Computed values

At the r²SCAN level, an O atom (bonded to 2 In and 2 Zn; 3.22 Å from the defect) at an O vacancy holding two H (charge 0; as two H on metals; the missing O was bonded to 2 In, 1 Ga and 1 Zn; nearest metals Zn at 2.0 Å, Ga at 2.4 Å, In at 2.5 Å, In at 2.5 Å and Ga at 3.3 Å) in low-density amorphous InGaZnO<sub>4</sub> (4.75 g/cm³) (remark: such values missed their lab check; a learned potential made the glass) shows a quadrupole coupling C_Q of ¹⁷O of 2.46 MHz and a field-gradient asymmetry η of 0.61.